compound, symmetry, method, result, measured
Cs2HfCl6, Fm-3m, r2SCAN0, V/N 32 Å³ per atom, -
GeHf₃O₈, I4̄2m, PBE, D_calc 9.17 g/cm³; signed distance to the hull of all other phases (positive above) 12 meV per atom; cohesive energy 6.98 eV atom⁻¹, -
B₂Ir₃Tm, P6/mmm, r2SCAN, formation energy from the elements -0.8 eV atom⁻¹, -
aluminum antimonide, -, HSEsol, formation energy from the elements -0.3 eV atom⁻¹, "formation enthalpy -12.44 kcal/mol (sphalerite, 298 K, extrapolated from 800 K with constant ΔCp, solid-electrolyte emf)"
CaRbSb, P4/nmm, HSE06, calculated minimum direct energy gap 2.39 eV, -
rubidium orthovanadate, I4̄3m, HSE06, calculated minimum direct energy gap 5.54 eV, -
As₂CuF₇, Cm, r2SCAN+rVV10, formation energy from the elements -2.0 eV atom⁻¹, -
BaMn₃O₄, Cm, r2SCAN+U, V/N 14 Å³ per atom, -
InLu₂, P6₃/mmc, r2SCAN, formation energy from the elements -0.4 eV atom⁻¹, -
TlPbF3, Pnma, HSE06, calculated minimum direct energy gap 4.66 eV, -
MoO₆Rh₂, P2, r2SCAN, D_calc 7.00 g/cm³; signed distance to the hull of all other phases (positive above) 25 meV per atom; cohesive energy 5.13 eV atom⁻¹, -
cubic perovskite thallium manganese fluoride, -, HSE06, calculated minimum direct energy gap 4.53 eV; D_calc 6.74 g/cm³, density 6.79 g/cm³ (cubic perovskite)
CuInMgNi, F4̄3m, r2SCAN, V/N 15 Å³ per atom, -
In₃RbTe₄, P4/mcc, r2SCAN+rVV10, D_calc 5.76 g/cm³; cohesive energy 2.98 eV atom⁻¹, -
OsPTi, Pnma, r2SCAN+rVV10, V/N 14 Å³ per atom, -
ordered In₀.₅Ga₀.₅S, Pmn2₁, HSE06, calculated minimum direct energy gap 2.84 eV, -